Calculated properties

Task: estimate the r2SCAN result for CaCu5-type ThFe$_{5}$.
Answer: largest atom-resolved magnetic moment 2.69 μB, saturation magnetisation μ_0M_s 1.47 T, modulus of the electron spin polarization P(E$_{F}$) 59 % and energy gain of the FM state over the most stable alternative spin configuration 132.1 meV per magnetic atom

Q: What does r2SCAN give for tetragonal MnHfN$_{2}$ in I4$_{1}$/amd, No. 141?
A: The largest atom-resolved magnetic moment is 3.87 μB, the saturation magnetisation μ_0M_s is 1.16 T, the modulus of the electron spin polarization P(E$_{F}$) is 6 % and the energy gain of the FM state over the most stable alternative spin configuration is 13.4 meV per magnetic atom.